DFT results

TcTlZr2 (P4/mmm) by r2SCAN → interband contribution to ε2 at 0.5 eV 54, interband contribution to ε2 at 0.75 eV 39, interband contribution to ε2 at 1 eV 25, interband contribution to ε2 at 1.25 eV 23, interband contribution to ε2 at 1.5 eV 27, interband contribution to ε2 at 2 eV 31
AgCl6K2Pu (P2_1/c) by r2SCAN+U → energy above the ground-state hull 30 meV per atom, ρ 3.71 g/cc
Na2C2O4N8·3H2O (C2) by HSE06 → calculated minimum vertical gap between the valence and conduction bands 2.95 eV, calculated Eg (with SOC) 2.91 eV
BaF6Pu (R-3m) by r2SCAN+U → Pu-site μ_spin magnitude (incl. SOC) 3.35 μ_B, total spin magnetization with SOC 3.84 μB per formula unit